Calculated properties

| formula | space group | system | theory | remark | result | experiment |
|---|---|---|---|---|---|---|
| AlGaCu2Zr2 | P-6m2 | lattice fixed to that of Zr2Pt2GaAl | DFT-HSE06 | - | electronic density of states near the Fermi level (within about 0.2 eV) 0.607 states/eV per atom | - |
| CaRuPdIn | F-43m | - | DFT-PBEsol | - | electronic density of states near the Fermi level (within about 0.2 eV) 0.650 states/eV per atom; average Fermi velocity 4.020 10⁵ m/s; modulus of rigidity (Hill average) 47.79 GPa; isotropic Young's modulus in the Voigt–Reuss–Hill (VRH) scheme 126.0 GPa; c11 159.4 GPa; c12 93.19 GPa | - |
| FeB-type TiSi | - | under biaxial strain of -0.5% in the (001) plane | DFT-PBEsol | - | electronic density of states near the Fermi level (within about 0.2 eV) 0.299 states/eV per atom; strain energy per atom 0.802 meV atom⁻¹; half-trace of the in-plane stress tensor (compression negative) -1.730 GPa | - |
| V3C2N | Immm | under biaxial strain of +1.5% in the (001) plane | DFT-PBEsol | - | electronic density of states near the Fermi level (within about 0.2 eV) 0.629 states/eV per atom; strain energy per atom 7.922 meV atom⁻¹; half-trace of the in-plane stress tensor (compression negative) 9.687 GPa | - |
| LaNiSi2 | R3m | - | WC | - | electronic density of states near the Fermi level (within about 0.2 eV) 0.570 states/eV per atom; average Fermi velocity 3.510 10⁵ m/s | - |
| Hg2SnSiBi4 | I-4 | - | DFT-HSE06 | - | electronic density of states near the Fermi level (within about 0.2 eV) 0.072 states/eV per atom | - |
| Sc2SeTe | R3m | - | DFT-HSE06 | - | electronic density of states near the Fermi level (within about 0.2 eV) 0.465 states/eV per atom; average Fermi velocity 3.595 10⁵ m/s | - |
| MnFe2Ni | I4/mmm | -1% biaxial strain in the (001) plane | r2SCAN-L | - | electronic density of states near the Fermi level (within about 0.2 eV) 0.858 states/eV per atom; average Fermi velocity 3.093 10⁵ m/s; spin polarisation in the vicinity of the Fermi level -0.06 %; largest on-site spin moment 2.049 Bohr magnetons | - |
| Cu2Ni3La | P6/mmm | - | optB88-vdW | - | electronic density of states near the Fermi level (within about 0.2 eV) 0.575 states/eV per atom | - |
| NiNb | P4/mmm | lattice fixed to that of VNi | DFT-HSE06 | - | electronic density of states near the Fermi level (within about 0.2 eV) 0.438 states/eV per atom; spin polarisation in the vicinity of the Fermi level 12.40 %; largest on-site spin moment 0.308 Bohr magnetons | - |
| InRh2Ti | P4/mmm | - | DFT-PBEsol | - | electronic density of states near the Fermi level (within about 0.2 eV) 0.730 states/eV per atom; average Fermi velocity 2.867 10⁵ m/s; ħω_p (directional average) 3.681 eV; Drude plasma frequency for light polarized in the basal plane 4.273 eV; ωp ∥ c 2.033 eV; (ρλ)_avg over directions 13.85 10⁻¹⁶ Ω m² | - |
| In5N4P | R3m | - | WC | - | electronic density of states near the Fermi level (within about 0.2 eV) 0.063 states/eV per atom | - |
| Hf4N3O | Cmmm | - | DFT-r2SCAN | - | electronic density of states near the Fermi level (within about 0.2 eV) 0.326 states/eV per atom | - |
| rhombohedral V2O3 | - | - | DFT (LDA) | - | electronic density of states near the Fermi level (within about 0.2 eV) 0.709 states/eV per atom; spin polarisation in the vicinity of the Fermi level 56.62 %; largest on-site spin moment 1.276 Bohr magnetons | ordered moment 1.2 μB (for V) |
| Al3InN2As2 | Cm | - | DFT-PBEsol | - | electronic density of states near the Fermi level (within about 0.2 eV) 0.121 states/eV per atom | - |
| Ta3Ru | Pm-3n | - | WC | - | electronic density of states near the Fermi level (within about 0.2 eV) 0.643 states/eV per atom | - |
| TiNb2Mo3 | Cmm2 | +3.6% biaxial strain in the (100) plane, other dimensions held | TPSS | - | electronic density of states near the Fermi level (within about 0.2 eV) 1.121 states/eV per atom | - |
| In2AgNiPd | P3m1 | at 12 GPa | vdW-DF3-opt1 | - | electronic density of states near the Fermi level (within about 0.2 eV) 0.489 states/eV per atom | - |
| Pt3Mg5 | Cmmm | - | DFT (LDA) | - | electronic density of states near the Fermi level (within about 0.2 eV) 0.307 states/eV per atom | - |
| Zr2NaPTe2 | R-3m | - | DFT-HSE06 | - | electronic density of states near the Fermi level (within about 0.2 eV) 0.199 states/eV per atom | - |
| IrAgCu2Al4 | P3m1 | - | r2SCAN+SOC | - | electronic density of states near the Fermi level (within about 0.2 eV) 0.221 states/eV per atom | - |
| MoWTa2 | Fm-3m | - | DFT-HSE06 | doubtful | electronic density of states near the Fermi level (within about 0.2 eV) 0.683 states/eV per atom; average Fermi velocity 7.021 10⁵ m/s | - |
| TaAl2C3 | P-3m1 | - | BEEF-vdW | - | electronic density of states near the Fermi level (within about 0.2 eV) 0.307 states/eV per atom | - |
| YCaB4 | P6/mmm | - | BEEF-vdW | - | electronic density of states near the Fermi level (within about 0.2 eV) 0.256 states/eV per atom | - |
| AgPt2Hf | I4/mmm | - | BEEF-vdW | - | electronic density of states near the Fermi level (within about 0.2 eV) 0.345 states/eV per atom; average Fermi velocity 6.001 10⁵ m/s; ħω_p (directional average) 4.803 eV; Drude plasma frequency for light polarized in the basal plane 4.194 eV; ωp ∥ c 5.834 eV; (ρλ)_avg over directions 14.72 10⁻¹⁶ Ω m² | - |
| Li3Ga | Fm-3m | -2.4% biaxial strain in the (110) plane | DFT (LDA) | - | electronic density of states near the Fermi level (within about 0.2 eV) 0.371 states/eV per atom; average Fermi velocity 8.369 10⁵ m/s; strain energy per atom 4.696 meV atom⁻¹; half-trace of the in-plane stress tensor (compression negative) -2.242 GPa | - |
| Au2LaSi2 | I4/mmm | - | DFT-HSE06 | - | electronic density of states near the Fermi level (within about 0.2 eV) 0.207 states/eV per atom | - |
| A15 IrMo3 | - | +1% axial strain in the [111] direction | mBEEF | - | electronic density of states near the Fermi level (within about 0.2 eV) 1.027 states/eV per atom; strain energy per atom 1.158 meV atom⁻¹; uniaxial stress (+ tensile, − compressive) 2.643 GPa | - |
| FeTi2 | Cmcm | - | DFT-HSE06 | - | electronic density of states near the Fermi level (within about 0.2 eV) 0.482 states/eV per atom | - |
| HgYAuGa | F-43m | on the lattice of MgYAuGa | rSCAN | - | electronic density of states near the Fermi level (within about 0.2 eV) 0.361 states/eV per atom | - |
| Zn2FeZr3 | P4/mmm | - | DFT-PBEsol | - | electronic density of states near the Fermi level (within about 0.2 eV) 0.583 states/eV per atom; spin polarisation in the vicinity of the Fermi level 13.28 %; modulus of rigidity (Hill average) 35.16 GPa; isotropic Young's modulus in the Voigt–Reuss–Hill (VRH) scheme 96.55 GPa; c11 180.2 GPa; c12 103.7 GPa | - |
| In2Ga3P3Bi2 | R3m | on the lattice of In2Ga3As3Bi2 | DFT-PBEsol | - | electronic density of states near the Fermi level (within about 0.2 eV) 0.153 states/eV per atom | - |